crystal & symmetry & theory & interband ε2 (3 eV) & interband ε2 (5 eV) \\
\hline
In₂Ga₄Sn & Cmmm, No. 65 & r²SCAN & 4.9 & 1.2 \\